Calculated properties

Q: What does mBEEF give for a sheet of Ta3Mo3S5NSe6 (middle pair) (remark: doubtful: it includes the strain energy of another functional's geometry)?
A: The interaction energy of the pair (negative for attraction) is -0.485 eV.

Task: estimate the SevenNet-l3i5 (machine-learned potential) result for Ca4Al5NiO13 in P-42c (middle pair) (remark: doubtful: the cell, or its vacuum, may be too small for this result).
Answer: interaction energy of the pair (negative for attraction) 0.267 eV

Q: What does optPBE-vdW give for Cd3Hg2ZnSbSe5 in P1, triclinic (close pair) (remark: doubtful: it includes the strain energy of another functional's geometry)?
A: The interaction energy of the pair (negative for attraction) is -0.610 eV.

Task: estimate the DFT (PBEsol) result for Ag8Al7Sn in C2/m (close pair) (remark: doubtful).
Answer: interaction energy of the pair (negative for attraction) 0.034 eV

Q: What does DFT (PBEsol) give for Nb7ReRh8 in Fmmm, orthorhombic (close pair) (remark: doubtful)?
A: The interaction energy of the pair (negative for attraction) is 0.350 eV.

Q: What does PET-OMat-S (machine-learned potential) give for HfNb5Mn4Ru2 in I4mm, tetragonal (close pair)?
A: The interaction energy of the pair (negative for attraction) is -0.282 eV.

Q: What does hybrid DFT (HSE06) give for Ti2Cu2Al11Ga in P1 (close pair) (remark: doubtful: it includes the strain energy of another functional's geometry)?
A: The interaction energy of the pair (negative for attraction) is -0.168 eV.

Q: What does vdW-DF2 give for Fr6Ga8Sn in Cm (close pair) (remark: doubtful: it includes the strain energy of another functional's geometry)?
A: The interaction energy of the pair (negative for attraction) is -0.136 eV.

Task: estimate the PET-MAD-S 1.6 (machine-learned potential) result for Al4GaB7P12 in P3m1 (far pair).
Answer: interaction energy of the pair (negative for attraction) -0.594 eV

Task: estimate the PET-OMAD-S (machine-learned potential) result for Hf7Nb12Mo2W7C21 in R3, rhombohedral (far pair) (remark: doubtful: the cells may differ in a second way, such as a distortion that only some of them made, so their differences needn't come from the stated change).
Answer: interaction energy of the pair (negative for attraction) 0.975 eV

Q: What does DFT (PBEsol) give for ordered Cs2TlRhBr0.5Cl5.5 in Pm, monoclinic (close pair)?
A: The interaction energy of the pair (negative for attraction) is -0.006 eV.

Q: What does DFT (r2SCAN) give for NaSc7C6 in P2_1, monoclinic (far pair) (remark: doubtful: it includes the strain energy of another functional's geometry)?
A: The interaction energy of the pair (negative for attraction) is 0.570 eV.

Task: estimate the DFT (r2SCAN) result for Mg2Zn6S2Te5I in Cm (far pair) (remark: doubtful).
Answer: interaction energy of the pair (negative for attraction) -0.820 eV

Q: What does r²SCAN+rVV10 give for Cu2Ru10Ir15Co9 in P3, trigonal (far pair) (remark: doubtful: it includes the strain energy of another functional's geometry)?
A: The interaction energy of the pair (negative for attraction) is 0.185 eV.

Q: What does r²SCAN+rVV10 give for In7NiSe8 in Cm, monoclinic (middle pair) (remark: doubtful: the cells may differ in a second way, such as a distortion that only some of them made, so their differences needn't come from the stated change)?
A: The interaction energy of the pair (negative for attraction) is -0.645 eV.

Q: What does DFT (r2SCAN) give for Au4MgIn7 in Fd-3m, cubic (far pair) (remark: doubtful)?
A: The interaction energy of the pair (negative for attraction) is 0.104 eV.

Q: What does DFT (r2SCAN) give for ordered KCu2NbTe0.5Se3.5 in P1, triclinic (close pair)?
A: The interaction energy of the pair (negative for attraction) is -0.016 eV.

Q: What does r²SCAN+SOC give for Zr10AlSn5 in Amm2, orthorhombic (far pair) (remark: doubtful: it includes the strain energy of another functional's geometry)?
A: The interaction energy of the pair (negative for attraction) is 0.034 eV.

Q: What does hybrid DFT (HSE06) give for Pb4Cd2Sn2AsTe7 in Cm, monoclinic (middle pair) (remark: doubtful: it includes the strain energy of another functional's geometry)?
A: The interaction energy of the pair (negative for attraction) is -0.002 eV.

Q: What does DFT (r2SCAN) give for Ta12Ag2Ir13 in C2, monoclinic (far pair) (remark: doubtful: the cells may differ in a second way, such as a distortion that only some of them made, so their differences needn't come from the stated change)?
A: The interaction energy of the pair (negative for attraction) is -0.296 eV.

Task: estimate the vdW-DF3-opt1 result for Ag4Cu4Ti2SeS7 in C2 (close pair) (remark: doubtful: it includes the strain energy of another functional's geometry).
Answer: interaction energy of the pair (negative for attraction) -0.005 eV

Task: estimate the PET-OMAD-S (machine-learned potential) result for TiSn3SAsSe6 in Cm, monoclinic (far pair) (remark: doubtful: it includes the strain energy of another functional's geometry).
Answer: interaction energy of the pair (negative for attraction) 0.034 eV

Task: estimate the PET-OMAD-S (machine-learned potential) result for Ag8PdZnAl2 in Cm (close pair).
Answer: interaction energy of the pair (negative for attraction) 0.032 eV

Task: estimate the WC result for Pb6SbSnS8 in P1 (far pair) (remark: doubtful: it includes the strain energy of another functional's geometry).
Answer: interaction energy of the pair (negative for attraction) 0.157 eV